MoP [No. 187], Crᵢ diffusion by r2SCAN -> net atomic charge of Cr from Bader analysis, lowest-energy state 0.37 e, magnetic moment of Cr in the lowest-energy state 0 μB, defect relaxation volume in the ground state 15.8 Å^3, minimum Cr-P distance in the ground state 2.13 Å, minimum Cr-Mo distance in the ground state 2.35 Å